Calculated properties

## tetragonal Sc2O2ClI (P4mm)
r2SCAN results
direction-averaged hole mass m_h (harmonic mean): 0.576 m0

## Na2In3Br2Cl3 (Cm)
PBEsol results
remark: doubtful
direction-averaged hole mass m_h (harmonic mean): 1.686 m0

## monoclinic PtSnS3Se (Cm)
r2SCAN+D3(BJ) results
direction-averaged hole mass m_h (harmonic mean): 0.455 m0

## Ga3AlP2N2 (Amm2)
TASK results
remark: doubtful
direction-averaged hole mass m_h (harmonic mean): 0.326 m0

## tetragonal MgTl2F4 (I4/mmm)
PBEsol results
direction-averaged hole mass m_h (harmonic mean): 0.893 m0
C11: 88.86 GPa
C12: 36.01 GPa
C13: 28.86 GPa
C33: 54.55 GPa

## rhombohedral Pb3Cl3I2Br (R3)
rVV10 results
direction-averaged hole mass m_h (harmonic mean): 0.903 m0
Voigt–Reuss–Hill shear modulus: 7.34 GPa
E_VRH: 19.40 GPa
maximum zone-centre phonon frequency ω_max of the modelled cell: 153.4 1/cm
enthalpy of mixing ΔH_mix from the P3m1 end members PbClI and PbClBr: 2.419 meV per atom
Poisson's ratio ν_H in the Hill approximation: 0.321

## tetragonal LuGe2NbO8 (I-4)
PBEsol results
remark: doubtful
direction-averaged hole mass m_h (harmonic mean): 1.545 m0

## monoclinic Zn4Ca2S2TeSe3 (C2)
r2SCAN results
direction-averaged hole mass m_h (harmonic mean): 1.024 m0

## Rb4TlF5 (I4)
PBEsol results
direction-averaged hole mass m_h (harmonic mean): 1.561 m0
Voigt–Reuss–Hill shear modulus: 13.54 GPa
E_VRH: 35.10 GPa
C11: 54.61 GPa
C12: 18.69 GPa

## tetragonal InAuTe2 (I-42m)
r2SCAN results
direction-averaged hole mass m_h (harmonic mean): 0.436 m0

## rhombohedral Cd3BeTeS3 (R3m)
GAM results
remark: doubtful
direction-averaged hole mass m_h (harmonic mean): 0.488 m0

## tetragonal K2TeBr4 (I4/mmm)
HSE06 results
remark: doubtful
direction-averaged hole mass m_h (harmonic mean): 4.922 m0

## rhombohedral TlCsBr2 (R-3m)
r2SCAN+rVV10+SOC results
remark: doubtful
direction-averaged hole mass m_h (harmonic mean): 1.421 m0

## tetragonal GaMg2KO4 (I-42m)
r2SCAN results
remark: doubtful
direction-averaged hole mass m_h (harmonic mean): 2.128 m0

## rhombohedral CdK4As2 (R-3m)
LAK results
direction-averaged hole mass m_h (harmonic mean): 2.033 m0

## monoclinic InAl3GaBAs6 (Cm)
LDA results
remark: doubtful: the gap is so narrow that the bands may be inverted
direction-averaged hole mass m_h (harmonic mean): 0.143 m0